- gaseous Cu(iPr-amd), 10 Pa in 100 Pa of N2, iPr-amd: N,N'-diisopropylacetamidinate: ωB97M(2)//PBE0-D3(BJ) (remark: not checked against measurements) log₁₀ of the equilibrium monomer fraction on a formula-unit basis at 100 °C -22.9, log₁₀ of the equilibrium monomer fraction on a formula-unit basis at 200 °C -16.3, log₁₀ of the equilibrium monomer fraction on a formula-unit basis at 300 °C -12.1, log₁₀ of the equilibrium monomer fraction on a formula-unit basis at 400 °C -9.1
- RuSi (space group Pm-3m, no. 221), H bound to the Ru vacancy, H coordinated by 1 Ru and 4 Si: r2SCAN+rVV10 on rescaled r2SCAN geometries (remark: not checked against measurements) interstitial H–vacancy binding energy without zero-point correction (positive = attractive) 1.03 eV, H–vacancy binding energy (relative to interstitial H, positive for attraction, with r2SCAN ZPE correction) 1.06 eV
- NbAs (space group I41md, no. 109), isolated [110] nanowire with a diameter of 0.43 nm, made, 4 atoms per unit cell, composition Nb2As2: r2SCAN (remark: magnetic here, unlike the bulk, perhaps spuriously) highest atom-resolved magnetic moment 1.24 Bohr magnetons, lowest site magnetic moment (largest moment taken as positive) -0.82 Bohr magnetons, summed site magnetic moments Σm_i per 4-atom cell 0.40 Bohr magnetons
- SiO2 (amorphous), one H2O molecule, at the bottleneck of one simulation cell, centered 2.11 Å from the nearest atom of the unperturbed glass, shortest guest–host contact H···O 1.79 Å: r2SCAN+rVV10 (remark: a learned potential made the glass) jump length across the barrier 1.1 angstrom, largest net atomic displacement in the glass network on barrier crossing 0.5 angstrom, energy barrier for that single jump from its higher-energy side at coarser settings 0.02 eV, barrier height of that single hop above the lower of its two minima, at coarser numerical settings 0.07 eV
- HfZrO4 (space group Pc), Pt on Hf's site, net spin 0 μB at charge 0 and 1 μB at charge -1: r2SCAN (remark: such values missed their lab check) Franck–Condon relaxation energy in charge state 0 after a vertical transition from charge state -1 1.38 eV, HR factor, q = 0, starting at the q = -1 geometry 37, effective harmonic phonon energy of the q = 0 potential energy curve in the 0/-1 configuration coordinate diagram 33 meV, Franck–Condon relaxation energy in charge state -1 after a vertical transition from charge state 0 1.63 eV, HR factor, q = -1, starting at the q = 0 geometry 55, effective harmonic phonon energy of the q = -1 potential energy curve in the 0/-1 configuration coordinate diagram 26 meV
- Ir(111), with a quarter layer of O in fcc hollows (2×2), C atom (in C10H9Ru; bonded to H, 2 C and Ru; one of 9 alike) of the adsorbed product of the step RuCp2 → C10H9Ru* + H* (RuCp2 dissociates at a C-H bond of a ring), coverage 0.98 per nm²: r2SCAN on r2SCAN+rVV10 geometries (remark: the product may have lower forms) ground-state Bader charge of C -0.15 e, Q_Bader of C (final state, incl. core-hole charge) -1.22 e, increase in the adsorbate's Bader electron population with the core hole (an overestimate of the charge transfer) 0.60, range of initial-state C 1s core-level shifts among like atoms (max − min) 0.56 eV
- amorphous HfO2 film surface with an areal OH density of 6.7/nm², reaction O-H* + HfCp2Cl2 → O-Hf(C5H5)2Cl* + HCl (HfCp2Cl2 = dichlorobis(cyclopentadienyl)hafnium), surface cell area 1.19 nm², p = 10 Pa: transition-state theory on rev-vdW-DF2//r2SCAN+rVV10 (remark: this method missed its lab check on sticking probabilities; one patch of a glass that a learned potential made) log10 of the site-normalized net reaction rate in s⁻¹ at 150 °C, with competing channels neglected 3.3, log10 of the site-normalized net reaction rate in s⁻¹ at 250 °C, with competing channels neglected 2.8, log10 of the site-normalized net reaction rate in s⁻¹ at 350 °C, with competing channels neglected 2.3, log10 of the site-normalized net reaction rate in s⁻¹ at 450 °C, with competing channels neglected 2.0
- bare W(110), surface W atom (bonded to 10 W, and to Mo and Cl of the adsorbate; 0.1 Å below the adsorbate-free surface's top heavy atom) beside the adsorbed product of the step MoO2Cl2 → MoOCl2* + O*, coverage 0.88 per nm²: r2SCAN on r2SCAN+rVV10 geometries (remark: the product may have lower forms) ground-state Bader charge of W 0.11 e, Q_Bader of W (final state, incl. core-hole charge) -0.49 e
- hydroxylated monoclinic ZrO2(-111), with 4.5 bridging OH per nm², recoil ejection of OH from the surface, kick along the outward normal to the group OH as a whole, which has 2 O-Zr bonds to the surface and whose O lies 0.39 Å below the highest atom, 1.33 nm² cell at 0 K, one trajectory after a recoil of 6.595 eV: r2SCAN molecular dynamics (remark: the fragment may still share charge with the slab where its flight was stopped) largest displacement of any substrate atom when the OH fragment breaks free of the surface 0.90 angstrom
- two-atom system of uncharged Be and Co in free space, lowest-lying state found, measured from the free-atom dissociation limit: scalar-relativistic MP2 (remark: not checked against measurements; less sure, as one determinant describes the pair poorly; far from CCSD(T), as second order isn't enough) interatomic potential at 1.6 Å -0.829 eV
- gas-phase dissociative ionization e⁻ + Mo(CO)(PMe3) → Mo(CO)⁺ + PMe3 + 2 e⁻: r2SCAN-D4//ωB97X-D3(BJ) (remark: not checked against measurements) 0 K thermochemical limit for the reaction 8.32 eV
- reaction PbOCl(g) + e⁻ → PbCl⁺(g) + O⁻(g) + e⁻: B2GP-PLYP-D3(BJ)//ωB97X-D3(BJ) (remark: not checked against measurements) 0 K thermochemical limit for the reaction 8.59 eV
- the gas-phase dissociation GeH2Cl2 → GeH2Cl + Cl: ωB97M-V//ωB97X-D3(BJ) (remark: not checked against measurements) BDE(0 K) 4.07 eV
- fluorine substituting for oxygen in amorphous indium gallium zinc oxide (In:Ga:Zn = 2:2:1), site: O, original neighbors: In 2.12 Å, Zn 2.13 Å, In 2.19 Å, In 2.25 Å: HSE06 (relaxed in HSE06) (remark: a learned potential made the glass; not checked against measurements; one site in one model; includes a lasting rearrangement of the glass) transition level ε(+/-) measured down from the CBM -0.92 eV
- the gas-phase reaction SiH3(hfac) → SiH3 + hfac, hfac: hexafluoroacetylacetonato: a collision-limit estimate on CCSD(T)//PBE0-D3(BJ) (remark: not checked against measurements) log10 k_∞ (s⁻¹), upper bound, 200 °C -25.3, log10 k_∞ (s⁻¹), upper bound, 300 °C -17.5, log10 k_∞ (s⁻¹), upper bound, 400 °C -12.0
- pseudomorphic Os/Rh(110): rev-vdW-DF2 (remark: the same calculation in r2SCAN+rVV10 missed its lab check on wetting) ΔE per atom for adding monolayer 1 from unstrained bulk metal (< 0 for wetting) 0.76 eV, film growth energy per atom for monolayer 2, referenced to the relaxed bulk metal -0.02 eV, film growth energy per atom for monolayer 3, referenced to the relaxed bulk metal 0.24 eV, first-monolayer wetting energy per unit area relative to the bulk metal (negative = wetting) 1.18 J/m^2, adsorption energy per atom of the first monolayer, free-atom reference (positive = exothermic) 7.95 eV, energy per film atom to move the first monolayer from on top of the substrate to just below its top layer -0.67 eV
- 4H-SiC, Zn-for-Si substitution, 4H polytype, 1×10²⁰ cm⁻³ neutral defects on hexagonal Si sites, 2 unpaired electrons each: r2SCAN + T-matrix and Boltzmann transport (remark: this method missed its lab check; leaves out scattering by the defect's spin or reorientation; rough, as its electronic state depends on the k-points) mean phonon-defect scattering rate τ⁻¹ at 2 THz from the force-constant perturbation V_K alone 0.35 ns⁻¹, mean phonon-defect scattering rate τ⁻¹ at 3 THz from the force-constant perturbation V_K alone 1.8 ns⁻¹, mean phonon-defect scattering rate τ⁻¹ at 4 THz from the force-constant perturbation V_K alone 6.0 ns⁻¹, mean phonon-defect scattering rate τ⁻¹ at 6 THz from the force-constant perturbation V_K alone 48 ns⁻¹, mean phonon-defect scattering rate τ⁻¹ at 8 THz from the force-constant perturbation V_K alone 160 ns⁻¹, mean phonon-defect scattering rate τ⁻¹ at 12 THz from the force-constant perturbation V_K alone 130 ns⁻¹
- the gas-phase reaction Si(OCH3)3(CH2CH2CH3) + SiH(OSiH3)3 → Si(OCH3)2(CH2CH2CH3)(Si(OSiH3)3) + CH3OH, second reactant: a molecular model of a hydride; surface modeled: silica: transition-state theory with Eckart tunneling on ωB97M-V//ωB97X-D3(BJ) (remark: not checked against measurements) log₁₀ of the second-order rate constant (cm³ molecule⁻¹ s⁻¹) in the infinite-pressure limit at 100 °C -51.7, log₁₀ of the second-order rate constant (cm³ molecule⁻¹ s⁻¹) in the infinite-pressure limit at 200 °C -44.3, log₁₀ of the second-order rate constant (cm³ molecule⁻¹ s⁻¹) in the infinite-pressure limit at 300 °C -39.5, log₁₀ of the second-order rate constant (cm³ molecule⁻¹ s⁻¹) in the infinite-pressure limit at 400 °C -36.0
- oxygen-deficient Mg-doped rutile TiO2 (1 Ti-site Mg and 1 O vacancy in 8 f.u.), lowest-energy arrangement considered, -2% biaxial epitaxial strain, (110) film, space group Cm, ideal rutile axes ordered a ≤ b, single-domain state at 0 K with strain held fixed: r2SCAN+rVV10 with PBEsol's Born charges and ε∞ (remark: this method missed its lab check; for one orientation of the dopants; the cell is polar, so this may be a frozen ferroelectric's response; r2SCAN+rVV10 missed a lab check of how strain shifts anatase's soft mode; undoped rutile TiO2 comes out much too soft) out-of-plane polarization change ΔP_⊥ under a field of 1 MV/cm applied in the softer sense 6.09 μC/cm2, out-of-plane energy storage density at 1 MV/cm (softer polarity) 3.11 J/cm³
- gaseous MgCp2(SMe2): PBE0-D3(BJ) shortest centre–ligand Mg–C bond length 2.389 angstrom, longest Mg–C coordination distance at the Mg center 2.396 angstrom, d(Mg-S), centre to ligand 2.751 angstrom, central Mg atomic charge from intrinsic atomic orbitals 1.73 e, net Bader charge on the Mg center 1.72 e
- pseudomorphic Zn/V(110): rev-vdW-DF2 (remark: the same calculation in r2SCAN+rVV10 missed its lab check on wetting; a layer relaxed to another structure in this method) energy per film atom to move the first monolayer from on top of the substrate to just below its top layer 0.96 eV
- gaseous TiCl(OH), name: chloro(hydroxo)titanium: ωB97X-D3(BJ) harmonic vibrational wavenumber (mode 1 of 6, in increasing order) 20 cm^-1, harmonic vibrational wavenumber (mode 2 of 6, in increasing order) 388 cm^-1, harmonic vibrational wavenumber (mode 3 of 6, in increasing order) 446 cm^-1, harmonic vibrational wavenumber (mode 4 of 6, in increasing order) 454 cm^-1, harmonic vibrational wavenumber (mode 5 of 6, in increasing order) 739 cm^-1, harmonic vibrational wavenumber (mode 6 of 6, in increasing order) 3983 cm^-1
- ScAlGe (space group Cmcm, no. 63), r2SCAN-relaxed structure, a < c < b: r2SCAN with spin–orbit coupling ρλ along the a axis at constant λ 14.1 ×10⁻¹⁶ Ω m², product of bulk resistivity and electron mean free path for current along b, with constant mean free path 25.2 ×10⁻¹⁶ Ω m², resistivity–mean free path product for transport along c, constant-λ approximation 23.6 ×10⁻¹⁶ Ω m², resistivity × mean free path (constant MFP, based on direction-averaged conductivity) 19.6 ×10⁻¹⁶ Ω m²
- an adlayer of atomic H on Si-terminated TaSi2(10-12), 1.53 nm² cell: r2SCAN+rVV10//rev-vdW-DF2 (remark: not checked against measurements; the surface itself rearranges) average formation energy per adsorbate at a coverage of 15.7 nm⁻², relative to gas-phase H2 -0.23 eV, average formation energy per adsorbate at a coverage of 17.7 nm⁻², relative to gas-phase H2 -0.19 eV, average formation energy per adsorbate at a coverage of 21.6 nm⁻², relative to gas-phase H2 -0.12 eV
- gas-phase ion-pair formation e⁻ + AlMe2(OEt) → AlMe2⁺ + OEt⁻ + e⁻: PBE0-D3(BJ)//ωB97X-D3(BJ) (remark: not checked against measurements) 0 K thermochemical limit for the reaction 9.42 eV
- HF adsorbed on Si-terminated IrSi(011) (axes b < a < c): r2SCAN+rVV10//rev-vdW-DF2 (remark: the same calculation in rev-vdW-DF2 missed its lab check) adsorption energy (negative values indicate binding) -0.39 eV
- rock salt AlN with Zn on 33.3% of the cation sites and V on 16.7% of the cation sites, stress-free, one quasi-random Al24Zn16V8N48 cell: PBEsol (remark: the same calculation in r2SCAN+rVV10 missed its lab check) energy above the wurtzite phase 268.6 meV per formula unit
- Si(111) with each surface Si atom capped by one hydrogen atom, reaction Si-H* + Si2Cl6 → Si-Si(SiCl3)Cl2* + HCl (ligand exchange on a hydrogen-ended surface; SiCl3 = trichlorosilyl), simulation box cross-sectional area: 1.15 nm2: transition-state theory on r2SCAN+rVV10 (remark: not checked against measurements) log_10 k(300 °C) for barrier crossing by the adsorbed reactant (k in s⁻¹) -8.3, log_10 k(400 °C) for barrier crossing by the adsorbed reactant (k in s⁻¹) -5.2
- the Si vacancy on Si-terminated FeB-type TiSi(100), ideal cut, lowest-energy termination: PBEsol (remark: not checked against measurements; its lowest form is 2 × Si vacancy plus Si adatom; uses lower magnetic states in which it wasn't relaxed; this ideal face wouldn't be stable in equilibrium) E_f^eff at 300 °C (relative to stoichiometric bulk) -0.02 eV
- bond scission of adsorbed SiI3CH3 that gives CH3* and SiI3* on Si-terminated C54-type TiSi2(111): optB88-vdW//rev-vdW-DF2 (remark: the same calculation in rev-vdW-DF2 missed its lab check; only an estimate, as no saddle converged) barrier height from the adsorbed reactant to the transition state 1.28 eV, apparent activation barrier, referenced to the gas-phase reactant 0.51 eV
- α-TeO2 (space group P41212, no. 92), Si-for-Te substitution, dopant-favourable growth limit, (Δμ_Si, Δμ_Te) = (-5.89, 0) eV with respect to the elements: r2SCAN with HSE06 band edges (remark: not checked against measurements) charge-state 0 formation energy (E_F at the VB maximum) 1.82 eV, charge-state -1 formation energy (E_F at the VB maximum) 5.15 eV, charge-state -2 formation energy (E_F at the VB maximum) 8.18 eV, midgap formation energy 1.82 eV
- TiN(111), with a full layer of O in the places of the next N, and H on one O in three versus amorphous SiO2 with 4.1 OH per nm², initial uptake of (cyclopentadienyl)trimethoxohafnium with no inhibitor, precursor at 10 Pa: transition-state theory on optB88-vdW//r2SCAN+rVV10 (no better than guessing on published processes) (remark: r2SCAN+rVV10 missed its lab check on sticking probabilities; first steps on ideal surfaces, not a film's selectivity; one patch of a glass that a learned potential made; the slab has a lower form; this approach missed its lab check on selectivity; uptake on oxidised TiN may be too high) log₁₀ of the uptake selectivity ratio, oxidized TiN over SiO2, at 150 °C 0.0, log₁₀ of the uptake selectivity ratio, oxidized TiN over SiO2, at 250 °C 0.0, log₁₀ of the uptake selectivity ratio, oxidized TiN over SiO2, at 350 °C 0.1